We ran GGA-PBEsol on the V<sub>W</sub><sup>×</sup> defect in W<sub>2</sub>B (tungsten hemiboride) (No. 140) (24-atom cell) and found that its D(E) averaged from about 0.4 eV below to about 0.4 eV above E<sub>F</sub> is 0.494 states/eV per atom. We ran LDA on ordered WGe<sub>0.25</sub>Si<sub>1.75</sub> (No. 38) and found that its D(E) averaged from about 0.4 eV below to about 0.4 eV above E<sub>F</sub> is 0.145 states/eV per atom. When the V<sub>Se</sub><sup>×</sup> defect (next to 2 Mo and 1 W) in WMo<sub>3</sub>Se<sub>3</sub>Te<sub>5</sub> (No. 6) (24-atom cell) is calculated with r²SCAN+rVV10, the D(E) averaged from about 0.4 eV below to about 0.4 eV above E<sub>F</sub> is 0.333 states/eV per atom. We ran PBE+D3(BJ) on the Ta<sub>Ti</sub> defect in 1T-titanium disulphide (No. 164) (1 in 9) (remark: doubtful) and found that its D(E) averaged from about 0.4 eV below to about 0.4 eV above E<sub>F</sub> is 0.265 states/eV per atom.